DFT results

With HSE06 (partly with r2SCAN force constants) + T-matrix, we obtain for C at the In position (C_In) in indium(III) phosphide (InP) (neutral charge state, spin S = 1/2, off-site relaxation of carbon) (remark: not checked against measurements; leaves out scattering by the defect's spin or reorientation) a resonance frequency for phonon scattering of 3.1 THz.